Relaxed structures from a DFT study of the aqueous cleavage of the Si-O bond of Si(C(CH3)3)(CH3)2-OSiH3 (a cluster model of a silylated oxide or low-k film) by OH⁻; 3 further explicit waters

They can include metastable forms and fragments. Learned potentials proposed many of the starting structures.

The reactants' complex (6 C, 25 H, 5 O and 2 Si atoms, charge -1, singlet), relaxed in B3LYP-D4 in a continuum of water:
38
pbc="F F F"
C -3.148 0.743 -0.123
C -1.715 1.276 -0.333
C -1.665 2.758 0.082
C -1.333 1.147 -1.82
Si -0.525 0.251 0.726
C -0.768 0.561 2.547
C -0.651 -1.565 0.338
O 1.055 0.711 0.342
Si 2.012 2.056 0.413
O 1.98 -0.738 -2.097
O 2.887 -2.917 -0.937
O 2.884 -1.531 1.291
O 0.963 -4.664 -0.834
H -3.459 0.803 0.933
H -3.865 1.341 -0.713
H -3.247 -0.306 -0.446
H -0.663 3.198 -0.055
H -2.361 3.35 -0.538
H -1.953 2.902 1.135
H -0.324 1.543 -2.02
H -2.043 1.717 -2.446
H -1.357 0.1 -2.162
H -0.068 -0.054 3.136
H -1.794 0.295 2.851
H -0.599 1.618 2.807
H -0.507 -1.764 -0.735
H 0.107 -2.134 0.9
H -1.644 -1.944 0.628
H 1.869 2.847 -0.832
H 3.416 1.608 0.554
H 1.636 2.897 1.575
H 1.608 -0.258 -1.338
H 2.361 -1.581 -1.689
H 3.75 -3.234 -1.237
H 2.931 -2.089 0.447
H 2.281 -0.807 1.054
H 0.214 -4.136 -0.522
H 1.735 -4 -0.884

The products' complex (6 C, 25 H, 5 O and 2 Si atoms, charge -1, singlet), relaxed in B3LYP-D4 in a continuum of water:
38
pbc="F F F"
C -0.99 -0.972 -1.666
C -0.691 -1.813 -0.411
C 0.594 -2.629 -0.645
C -1.868 -2.775 -0.155
Si -0.463 -0.682 1.102
C -0.244 -1.684 2.663
C -1.922 0.475 1.288
O 1.354 1.865 -1.001
Si 2.388 1.414 -2.155
O 1.754 3.96 0.542
O 0.94 0.207 0.953
O -1.048 2.73 -1.728
O 1.448 2.257 2.762
H -0.182 -0.255 -1.881
H -1.097 -1.626 -2.551
H -1.926 -0.398 -1.564
H 0.464 -3.312 -1.506
H 0.855 -3.247 0.23
H 1.455 -1.979 -0.866
H -2.809 -2.233 0.034
H -1.68 -3.434 0.709
H -2.032 -3.423 -1.036
H 0.585 -2.403 2.57
H -1.159 -2.249 2.903
H -0.025 -1.019 3.514
H -2.002 1.164 0.433
H -1.814 1.081 2.203
H -2.867 -0.087 1.362
H 1.737 1.296 -3.497
H 3.011 0.083 -1.876
H 3.518 2.38 -2.323
H 1.606 3.186 -0.085
H 1.001 4.551 0.391
H 1.067 0.826 0.161
H -0.149 2.38 -1.462
H 1.257 1.458 2.219
H 1.558 2.955 2.078
H -1.625 1.953 -1.709

An intermediate (6 C, 25 H, 5 O and 2 Si atoms, charge -1, singlet), relaxed in B3LYP-D4 in a continuum of water:
38
pbc="F F F"
C 0.176 2.454 -0.826
C -0.884 1.376 -0.527
C -2.109 2.109 0.057
C -1.294 0.714 -1.857
Si -0.253 -0.009 0.683
C 0.221 0.588 2.423
C -0.036 -1.782 0.02
O -1.924 -0.462 1.309
Si -3.176 -1.431 1.036
O 3.163 -1.562 1.391
O 2.501 -0.292 -2.235
O 1.634 0.214 0.186
O 3.942 -2.445 -1.162
H 0.563 2.919 0.098
H 1.033 2.056 -1.387
H -0.268 3.263 -1.434
H -1.886 2.557 1.04
H -2.973 1.445 0.185
H -2.414 2.932 -0.617
H -2.091 -0.033 -1.715
H -1.673 1.47 -2.571
H -0.443 0.205 -2.34
H -0.651 0.958 2.984
H 0.643 -0.259 2.993
H 0.989 1.378 2.411
H 0.835 -1.922 -0.634
H 0.073 -2.472 0.876
H -0.929 -2.109 -0.536
H -2.957 -2.822 1.538
H -3.541 -1.564 -0.407
H -4.393 -0.918 1.732
H 2.57 -2.176 1.847
H 1.734 -0.529 -2.777
H 2.117 -0.07 -1.325
H 1.97 1.082 0.447
H 2.553 -0.875 0.97
H 3.72 -2.245 -0.224
H 3.456 -1.743 -1.651
